Formula & Space group & System & Functional & ΔE vs. the undeformed cell [meV per atom] & Uniaxial stress (+ tensile, − compressive) [GPa] \\
\hline
trigonal Hf2 Pt1 S6 & P$\bar{3}$m1 & +2% [11$\bar{2}$0] uniaxial strain & rVV10 & 3.576 & 2.633 \\